Computed values

one Mn atom adsorbed on the Ni(111) slab with an applied equibiaxial tensile strain of 1.5% by r2SCAN+rVV10 (remark: this method missed its lab check on metal adatoms) -> E<sub>b</sub> of the adatom relative to the free atom (negative = bound) -3.428 eV
a-SiO<sub>2</sub> surface at a coverage of 4.1 OH/nm², band of the C-C stretch of CH bonded to two C and Ru (the lower in wavenumber of 2 such; one mode per cell) at the reacting site before the step O-H* + O-Ru(C5H5)* → (O)2Ru* + CpH (earlier: RuCp2 binds at O-H and loses Cp as CpH), lateral cell size 1.5 nm² by r2SCAN+rVV10 (remark: such values missed their lab check in r2SCAN+rVV10; one small patch, and a learned potential made the glass) -> ν̃_harm 1120 1/cm, harmonic frequency with H replaced by D 1062 1/cm
amorphous In-Zn-O with In:Zn = 1:3, In atom (neighbours O at 2.07, 2.08, 2.17, 2.23 and 2.24 Å; nearest metal Zn at 3.08 Å; 3.94 Å from the defect) at an O vacancy (charge +2; the missing O was bonded to 3 In and 1 Zn; nearest metals In at 2.0 Å, Zn at 2.3 Å, In at 2.4 Å, In at 2.7 Å and In at 3.5 Å) by HSE06 ΔSCF on r2SCAN geometries (remark: not checked against measurements; a learned potential made the glass; includes a lasting rearrangement of the glass; without the cell's charged background, about 0.2 eV higher per unit of positive charge) -> In 3d core-level binding energy shift relative to the In average in the defect-free film -0.04 eV
interstitial Mo in amorphous Sc<sub>2</sub>O<sub>3</sub>, E<sub>F</sub> at midgap by HSE06 on r2SCAN geometries (remark: not checked against measurements; a learned potential made the glass) -> preferred charge state 4 e
the reaction CO2* → CO* + O* on Ir(211) precovered with 9.1 CO per nm², 1.09 nm² cell by rev-vdW-DF2 (remark: this method missed its lab check on clean surfaces' barriers; it binds differently on the clean surface) -> TS energy shift, covered minus clean surface, gas-referenced 1.11 eV
MoSi<sub>2</sub>(10-11) surface reaction CH<sub>3</sub>CH<sub>2</sub>CHC* → CH<sub>3</sub>CHCHC* + H* (hexagonal crystal structure, Si-terminated slab) by rev-vdW-DF2 (remark: not checked against measurements) -> reaction energy with each species adsorbed separately 0.17 eV
PH<sub>2</sub>(ads) → PH(ads) + H(ads) on CoSi<sub>2</sub>(110) with mixed Co/Si termination by r2SCAN+rVV10//rev-vdW-DF2 (remark: not checked against measurements) -> reaction energy with each species adsorbed separately -0.11 eV
reactant complex of the gas-phase ligand exchange Ni(CH2CHCH2)Cp + Al(N(CH3)2)3 → Ni(N(CH3)2)Cp + Al(CH2CHCH2)(N(CH3)2)2, spin singlet by PW6B95-D3(BJ)//ωB97X-D3(BJ) (remark: not checked against measurements) -> enthalpy at 298 K with respect to the infinitely separated reactants -32.4 kJ mol⁻¹